[WC] L12 Cu₃Pd, Pt_Pd defect, 1 of 8 replaced: density of states within about 0.4 eV of the Fermi energy = 0.386 states/eV per atom
[DFT-PBE] Rb2PdAgF6 (space group I4/mmm), neutral Rb vacancy, 30-atom cell: density of states within about 0.4 eV of the Fermi energy = 0.246 states/eV per atom
[LAK] Hf₃CN₂ (space group No. 182): density of states within about 0.4 eV of the Fermi energy = 0.244 states/eV per atom
[DFT (r2SCAN)] Co₃S₄ (space group No. 141), Vac_Co× defect (4-fold site), supercell of 28 atoms: density of states within about 0.4 eV of the Fermi energy = 0.568 states/eV per atom